Calculated properties

Formula, Space group, Case, Functional, Defect formation energy [eV]
CN5NbZr5, No. 123, "Nb_Zr^{×} (next to 1 C and 5 N), 48-atom supercell, elemental reference states", r²SCAN, 1.5